Computed values

Calculations on cubic strontium aluminum niobate (Fm3̄m) (-1% (110) biaxial strain) with DD-r²SCANH yield a calculated smallest direct gap of 5.464 eV.